DFT results

## CuUBr6 [C2]
HSE results
computed least direct gap: 1.84 eV

## Tl2MgSnS4 [I-42m]
r2SCAN+rVV10 results
computed least direct gap: 1.11 eV
computed band gap with spin-orbit coupling: 0.89 eV

## Ba2Ta6O15(SeO3)2 [C2/m]
HSE results
computed least direct gap: 4.49 eV
computed band gap with spin-orbit coupling: 4.34 eV
computed least direct gap with spin-orbit coupling: 4.47 eV

## SrGeP2 [I-42d]
HSE results
computed least direct gap: 2.01 eV
computed band gap with spin-orbit coupling: 1.32 eV